## La2 Li1 O6 Ru1 [P2$_1$/c, no. 14], +2.4% biaxial strain in the (001) plane
r²SCAN+rVV10 results
onset of strong absorption (10 per μm): 2.339 eV
reflectance at 589 nm: 24.62 %
refractive index at 589 nm: 2.965
extinction coefficient at 589 nm: 0.115
refractive index at 193 nm: 2.254
extinction coefficient at 193 nm: 1.138

## Cd2 Hg2 S1 Se3 [Pm, no. 6], on the lattice of Mg2Hg2Se3S
HSE06 results
onset of strong absorption (10 per μm): 2.578 eV
reflectance at 589 nm: 20.31 %
refractive index at 589 nm: 2.612
extinction coefficient at 589 nm: 0.253
refractive index at 193 nm: 2.719
extinction coefficient at 193 nm: 1.796

## B2 O6 Pt1 Sr1 [R-3, no. 148]
HSE06 results
onset of strong absorption (10 per μm): 4.329 eV
reflectance at 589 nm: 11.41 %
refractive index at 589 nm: 2.020
extinction coefficient at 589 nm: 0.000
refractive index at 193 nm: 1.861
extinction coefficient at 193 nm: 1.083

## As1 B4 P2 Sb1 [P3m1, no. 156]
HSE12 results
onset of strong absorption (10 per μm): 3.971 eV
reflectance at 589 nm: 25.78 %
refractive index at 589 nm: 3.063
extinction coefficient at 589 nm: 0.001
refractive index at 193 nm: 4.356
extinction coefficient at 193 nm: 3.790

## N6 Sr1 [P2$_1$/m, no. 11]
revM11 results
onset of strong absorption (10 per μm): 10.71 eV
reflectance at 589 nm: 5.791 %
refractive index at 589 nm: 1.634
extinction coefficient at 589 nm: 0.000
refractive index at 193 nm: 1.754
extinction coefficient at 193 nm: 0.000

## antifluorite magnesium germanide [Fm-3m, no. 225]
mTASK results
onset of strong absorption (10 per μm): 3.188 eV
reflectance at 589 nm: 28.92 %
refractive index at 589 nm: 3.327
extinction coefficient at 589 nm: 0.000
refractive index at 193 nm: 0.987
extinction coefficient at 193 nm: 2.591
observed: refractive index = 3.9 (at 550 nm, approximate value)

## Sr2TeSe2 [I4/mmm]
HSE06 results
onset of strong absorption (10 per μm): 2.541 eV
reflectance at 589 nm: 24.94 %
refractive index at 589 nm: 2.995
extinction coefficient at 589 nm: 0.030
refractive index at 193 nm: 1.902
extinction coefficient at 193 nm: 1.514

## beryllium oxide (BeO) [P4$_2$/mnm, no. 136], +2% biaxial strain in the (100) plane
HSE06 results
onset of strong absorption (10 per μm): 9.599 eV
reflectance at 589 nm: 5.723 %
refractive index at 589 nm: 1.629
extinction coefficient at 589 nm: 0.000
refractive index at 193 nm: 1.727
extinction coefficient at 193 nm: 0.000
observed: unstrained BeO (hexagonal, P63mc): refractive index = 1.72 (at 589 nm)

## In3Al2As5 [R3m]
PBEsol results
onset of strong absorption (10 per μm): 1.849 eV
reflectance at 589 nm: 41.84 %
refractive index at 589 nm: 4.367
extinction coefficient at 589 nm: 1.110
refractive index at 193 nm: 1.010
extinction coefficient at 193 nm: 2.409

## argyrodite Li$_6$PO$_5$Cl
rSCAN results
onset of strong absorption (10 per μm): 7.404 eV
reflectance at 589 nm: 5.939 %
refractive index at 589 nm: 1.645
extinction coefficient at 589 nm: 0.000
refractive index at 193 nm: 1.964
extinction coefficient at 193 nm: 0.053

## K2CuAgHf2S6 [Amm2]
HSE06 results
onset of strong absorption (10 per μm): 3.128 eV
reflectance at 589 nm: 21.79 %
refractive index at 589 nm: 2.745
extinction coefficient at 589 nm: 0.120
refractive index at 193 nm: 2.427
extinction coefficient at 193 nm: 1.227

## Cd3 Mg1 Se1 Te3 [P3m1, no. 156]
r2SCAN results
onset of strong absorption (10 per μm): 2.752 eV
reflectance at 589 nm: 23.17 %
refractive index at 589 nm: 2.846
extinction coefficient at 589 nm: 0.156
refractive index at 193 nm: 1.723
extinction coefficient at 193 nm: 2.004